Computed values

Calculations on Cu2ZnGeTe3S (#8) (+3.6% [010] uniaxial strain, lateral dimensions fixed) with PBEsol yield a strain energy per atom of 9.838 meV per atom and a uniaxial stress (tension positive) of 3.518 GPa.